DFT results

We ran ωB97M-V with measured sublimation enthalpies and rev-vdW-DF2's formation energy of the solid on the reaction Mo(PF3)6(g) + 2/3 Si3H8(g) → MoSi2(s) + 6 PF3(g) + 8/3 H2(g) (remark: this method missed its lab check) and found that its reaction enthalpy at 298 K is 0.30 eV.